Computed values

WSi in P4/nmm, uniaxially strained by -1% along [100] by PET-OMAD-S (machine-learned potential) → E_strain 0.924 meV atom⁻¹, applied uniaxial stress (σ > 0 for tension) -2.131 GPa
Rb2AgRhH6 in P-3m1, -3% equibiaxial strain in (0001) by r2SCAN+D3(BJ)-ATM → E_strain 4.799 meV atom⁻¹, mean in-plane normal stress in the tension-positive convention -1.724 GPa
LaGe5 in Immm, +2.25% biaxial strain in the (100) plane, other dimensions held by PET-OMat-S (machine-learned potential) → E_strain 9.320 meV atom⁻¹, mean in-plane normal stress in the tension-positive convention 2.985 GPa
V in Im-3m, +1.5% uniaxial strain along [111] by PET-OMAD-S (machine-learned potential) → E_strain -0.133 meV atom⁻¹, applied uniaxial stress (σ > 0 for tension) -0.216 GPa
Pb2Sn2SeTe3 in R3m, -1% equibiaxial strain in (0001) by rev-vdW-DF2 → E_strain 1.351 meV atom⁻¹, mean in-plane normal stress in the tension-positive convention -0.670 GPa
4H-zinc sulphide, uniaxially strained by -0.8% along [0001] by Stillinger-Weber (force field) → E_strain 0.253 meV atom⁻¹, applied uniaxial stress (σ > 0 for tension) -0.528 GPa
Al2CO (aluminum monoxycarbide) in P-4m2, +1.5% equibiaxial strain in (001) by PBEsol → E_strain 3.229 meV atom⁻¹, mean in-plane normal stress in the tension-positive convention 3.135 GPa
CdSn2Se2Te in P3m1, +3% equibiaxial strain in (0001) by PET-MAD-S 1.6 (machine-learned potential) → E_strain 11.05 meV atom⁻¹, mean in-plane normal stress in the tension-positive convention 2.107 GPa
AlB4N5 in I-4m2, -2.25% biaxial strain in the (001) plane by PBEsol → E_strain 15.96 meV atom⁻¹, mean in-plane normal stress in the tension-positive convention -17.65 GPa
LiInTe2 in P-3m1, +1.5% uniaxial strain along [11-20] by LDA → E_strain 0.834 meV atom⁻¹, applied uniaxial stress (σ > 0 for tension) 0.758 GPa
Li2Ga2S3Se in C2, +4.5% shear, axes [001] and [010] by r2SCAN → E_strain 3.378 meV atom⁻¹, shear component of the stress tensor 1.159 GPa
PbSnSSe in R-3m, -1% equibiaxial strain in (0001) by r2SCAN+rVV10 → E_strain 1.345 meV atom⁻¹, mean in-plane normal stress in the tension-positive convention -0.819 GPa
Zr2AgAl in P4/mmm, +1.5% uniaxial strain along [110] by PET-OMAD-S (machine-learned potential) → E_strain 1.588 meV atom⁻¹, applied uniaxial stress (σ > 0 for tension) 1.852 GPa
In3AlP3Sb in Pmm2, +3% equibiaxial strain in (100) by vdW-DF2 → E_strain 15.10 meV atom⁻¹, mean in-plane normal stress in the tension-positive convention 2.665 GPa
KAuC2 in P42/mmc, -1.2% biaxial strain in the (001) plane by r2SCAN → E_strain 5.301 meV atom⁻¹, mean in-plane normal stress in the tension-positive convention -2.941 GPa
tetragonal zircon BiVO4 in I41/amd, +0.75% biaxial strain in the (001) plane by LDA → E_strain 0.899 meV atom⁻¹, mean in-plane normal stress in the tension-positive convention 1.589 GPa